Computed values

formula  symmetry  case  method  remark  surface energy per unit area [J/m^2]
Zr₃SnN(100) surface  Cmcm  3.4 Å slab  hybrid DFT (HSE06)  doubtful: it includes the strain energy of another functional's geometry  1.76